## clean W(110), surface W atom (bonded to 10 W, and to N of the adsorbate; 0.1 Å above the adsorbate-free surface's top heavy atom; one of 2 alike) beside intact adsorbed SiMe2(NMe2)2, surface coverage 0.88 nm⁻²
r2SCAN+rVV10 results
remark: at best metastable, as a reacted form is lower
minimum bond distance r_min(W–W): 2.75 Å
maximum W–W bond length: 3.20 Å
distance from surface W to the bonded N atom of the adsorbate: 2.38 Å